According to DFT-r2SCAN, BaCaMg2Sn2 [P-3m1, #164] has an absolute value of the nuclear quadrupole coupling constant of calcium of 0.049 MHz, a highest pure quadrupole resonance frequency of calcium of 0.010 MHz, a Mg-site V_zz of 1.53 ×10²¹ V/m², an asymmetry parameter of the electric field gradient at Mg of 0.00, an absolute value of the nuclear quadrupole coupling constant of magnesium of 7.36 MHz and a highest pure quadrupole resonance frequency of magnesium of 2.21 MHz.
At the r2SCAN+rVV10 shifted to the HSE06 gap level, Na3Li3MgBr8 [R-3m, #166] shows a direct-transition absorption onset at α = 1 × 10⁴ cm⁻¹ of 5.72 eV, a calculated onset energy in excess of the band gap E_g of 0.03 eV, a direct-transition absorption onset at α = 10 × 10⁴ cm⁻¹ of 6.57 eV, a direct contribution to the absorption coefficient at 589 nm of 0.00 per μm and a theoretical maximum power conversion efficiency of a 0.5 μm thick solar cell from direct absorption of 0.0 %.
According to r2SCAN+rVV10, RbKS [Pnma] has an absolute value of the nuclear quadrupole coupling constant of potassium of 1.64 MHz, a highest pure quadrupole resonance frequency of potassium of 0.884 MHz, a S-site V_zz of 0.49 ×10²¹ V/m², an asymmetry parameter of the electric field gradient at S of 0.05, an absolute value of the nuclear quadrupole coupling constant of sulfur of 0.820 MHz and a highest pure quadrupole resonance frequency of sulfur of 0.410 MHz.
At the r2SCAN+U level, KSrUBr6 [P-31c, #163] shows a cell volume per atom of 40.1 A^3/atom.
At the r2SCAN + SOC level, CdAlBO4 [I-4, #82] shows an E_g (r2SCAN+SOC) of 3.71 eV.
At the DFT-r2SCAN level, Zr2Pt3Zn [P4mm, #99] shows a DOS(E_F) of 0.37 per eV per atom.
According to DFT-r2SCAN, MnAgAuAl [F-43m, #216] has a n(Al 3p) per atom summed over filled states of 2.9 and an aluminum 3p band centre (filled states only, Fermi level at zero) of -3.77 eV.
According to DFT-r2SCAN, Zr4Au3In [P4/mmm, #123] has a ρλ along the worst axis of 14.9 ×10⁻¹⁶ Ω m².
According to DFT-r2SCAN, MnPdPt2 [I4/mmm, #139] has a cell volume per atom of 14.9 A^3/atom.
According to DFT-r2SCAN, Ca3GaAlSn2 [Imm2, #44] (remark: metallic, and in good metals electrons carry most of the heat) has a bulk modulus divided by modulus of rigidity of 1.47, a v_l of 4.70 km s⁻¹, a sound velocity v_T (shear mode) of 2.80 km s⁻¹, a mean sound velocity v_m of 3.10 km s⁻¹, a Debye temperature T_D of 305 K and a κ_min of 0.63 W/mK.
According to DFT-r2SCAN, Sc4Mg3Pd [P4/mmm, #123] has a bare intraband plasma frequency ħω_p of 3.40 eV, a lowest unscreened intraband plasma energy over electric-field directions of 3.31 eV, a lowest plasmon energy of 11.82 eV, a negative of the ratio of the real to the imaginary part of the permittivity at 633 nm of 0.28, a solar-weighted absorptance of an optically thick sample of 41 % and a daylight transmission at 10 nm thickness of 34 %.
At the DFT-HSE06 level, CrMo2Se4S2 [Pc] shows a calculated band gap E_g of 0.00 eV.
According to DFT-r2SCAN, Sc4Co3 [R-3m] has a formation enthalpy of -0.14 eV per atom.
At the DFT-r2SCAN level, GdGeSbO6 [P312, #149] shows an effective DOS N_v (T = 300 K) of 9.7e+20 cm^-3, an energy offset ΔE to the next same-spin valence band of 0.00 eV and an energy separation between the spin-up and spin-down valence-band maxima of 0.02 eV.
At the r2SCAN+U level, Ba2LaCu2CoO7 [Pmmm, #47] shows a DOS effective mass m_d* of the conduction band of 1.6 m_e, a N_C (300 K) of 4.9e+19 cm^-3, a splitting between the lowest CB and the next like-spin CB of 0.12 eV, a m_h* of 0.64 m_e, a hole density-of-states effective mass of 2.8 m_e and an effective DOS N_v (T = 300 K) of 1.2e+20 cm^-3.
According to DFT-r2SCAN, β-nickel sulphide has a mean Bader charge on nickel atoms of 0.60 e and a mean Bader charge on sulfur atoms of -0.60 e.